Calculated properties

crystal & space group & functional & result \\
\hline
TiV$_{6}$W & Amm2, no. 38 & r2SCAN & worst-axis resistivity scaling figure of merit ρ$_{0}$ × λ 15.0 ×10⁻¹⁶ Ω m² \\
SrPdAgZn & R3m, no. 160 & r2SCAN & worst-axis resistivity scaling figure of merit ρ$_{0}$ × λ 24.5 ×10⁻¹⁶ Ω m² \\
La3Sc2Ag3 & Immm & r2SCAN & worst-axis resistivity scaling figure of merit ρ$_{0}$ × λ 42.9 ×10⁻¹⁶ Ω m²; spin polarization of the current 2 % \\
Ta$_{5}$Cr$_{4}$Rh & P4/mmm, no. 123 & r2SCAN & worst-axis resistivity scaling figure of merit ρ$_{0}$ × λ 27.1 ×10⁻¹⁶ Ω m²; spin polarization of the current -31 % \\
BaCaMg$_{2}$Sn$_{2}$ & P-3m1, no. 164 & r2SCAN & worst-axis resistivity scaling figure of merit ρ$_{0}$ × λ 84.9 ×10⁻¹⁶ Ω m² \\
La$_{2}$Ni$_{12}$P$_{5}$ & P2$_{1}$/m, no. 11 & r2SCAN & worst-axis resistivity scaling figure of merit ρ$_{0}$ × λ 41.0 ×10⁻¹⁶ Ω m² \\
Zr$_{2}$Pt$_{9}$Sn & P4/mmm, no. 123 & r2SCAN & worst-axis resistivity scaling figure of merit ρ$_{0}$ × λ 85.9 ×10⁻¹⁶ Ω m² \\
InHfSe$_{2}$ & R3m, no. 160 & r2SCAN+rVV10 & worst-axis resistivity scaling figure of merit ρ$_{0}$ × λ 81.0 ×10⁻¹⁶ Ω m² \\
Y$_{2}$Al & I4/mmm, no. 139 & r2SCAN & worst-axis resistivity scaling figure of merit ρ$_{0}$ × λ 31.7 ×10⁻¹⁶ Ω m² \\
Ba$_{3}$SrZn$_{2}$ & P4/mmm, no. 123 & r2SCAN & worst-axis resistivity scaling figure of merit ρ$_{0}$ × λ 51.0 ×10⁻¹⁶ Ω m²; spin polarization of the current 6 % \\
Sr2AgZn5 & Cmcm & r2SCAN & worst-axis resistivity scaling figure of merit ρ$_{0}$ × λ 27.1 ×10⁻¹⁶ Ω m² \\
CoNiCuGe2 & Pmma & r2SCAN & worst-axis resistivity scaling figure of merit ρ$_{0}$ × λ 25.0 ×10⁻¹⁶ Ω m² \\
Zr$_{2}$RhGe & Pmc2$_{1}$, no. 26 & r2SCAN & worst-axis resistivity scaling figure of merit ρ$_{0}$ × λ 31.6 ×10⁻¹⁶ Ω m² \\
Cr2N & Pbcn & r2SCAN & worst-axis resistivity scaling figure of merit ρ$_{0}$ × λ 113 ×10⁻¹⁶ Ω m² \\
Cr$_{4}$ZnAlC$_{2}$ & P-6m2, no. 187 & r2SCAN & worst-axis resistivity scaling figure of merit ρ$_{0}$ × λ 93.5 ×10⁻¹⁶ Ω m² \\
Mg$_{4}$AuBi & P4/mmm, no. 123 & r2SCAN & worst-axis resistivity scaling figure of merit ρ$_{0}$ × λ 20.6 ×10⁻¹⁶ Ω m² \\
Sr$_{2}$Au$_{6}$ZnSi & R-3m, no. 166 & r2SCAN & worst-axis resistivity scaling figure of merit ρ$_{0}$ × λ 22.3 ×10⁻¹⁶ Ω m² \\
TiV & P4/nmm, no. 129 & r2SCAN & worst-axis resistivity scaling figure of merit ρ$_{0}$ × λ 10.6 ×10⁻¹⁶ Ω m² \\
LaCoAg & C2/m, no. 12 & r2SCAN & worst-axis resistivity scaling figure of merit ρ$_{0}$ × λ 47.2 ×10⁻¹⁶ Ω m² \\
Y$_{10}$C$_{3}$Bi$_{4}$ & I4/mmm, no. 139 & r2SCAN+rVV10 & worst-axis resistivity scaling figure of merit ρ$_{0}$ × λ 59.8 ×10⁻¹⁶ Ω m² \\
MgPd$_{3}$Pt$_{2}$ & P2$_{1}$/m, no. 11 & r2SCAN & worst-axis resistivity scaling figure of merit ρ$_{0}$ × λ 16.4 ×10⁻¹⁶ Ω m² \\
Sr$_{3}$TaO$_{6}$ & C2/m, no. 12 & r2SCAN & worst-axis resistivity scaling figure of merit ρ$_{0}$ × λ 131 ×10⁻¹⁶ Ω m²; spin polarization of the current -100 % \\
TaNb$_{2}$Ir$_{3}$ & P4/mmm, no. 123 & r2SCAN & worst-axis resistivity scaling figure of merit ρ$_{0}$ × λ 8.44 ×10⁻¹⁶ Ω m² \\
SrCo6As4 & P-6m2 & r2SCAN & worst-axis resistivity scaling figure of merit ρ$_{0}$ × λ 85.3 ×10⁻¹⁶ Ω m² \\